An N atom (bonded to 2 C and Hf) of intact adsorbed Hf(NEt2)4 on Mo(110) (clean surface) (coverage 0.65 per nm²) was studied in r2SCAN ΔSCF on r2SCAN+rVV10 geometries (remark: not checked against measurements), where its initial-state part of the N 1s shift (relative to N bonded to 2 C and Hf in gaseous Hf(NEt2)4, after adding the adsorbate-free surface's work function) equals 1.61 eV.